Computed values

According to optPBE-vdW, the Y2IrNi(100) surface (P21/m) (5.2 Å thick) has a density of electronic states g(E) within roughly 0.2 eV on either side of the Fermi level of 0.743 states/eV per atom.